Simulation summary

## Pb3Zr2S7 (I4/mmm)
LDA results
remark: doubtful: it includes the strain energy of another functional's geometry
formation energy: -1.10 eV/atom

## WHf5Cr2N8 (Cm)
HSE06 results
remark: not the ground state
largest spin moment on one atom: 2.221 μB

## Ge3As4 (Fd-3m)
SevenNet-0 (machine-learned potential) results
formation energy: 0.09 eV/atom

## W3Nb2 (Fmmm)
PET-OMAD-S (machine-learned potential) results
volume: 16.4 Å³/atom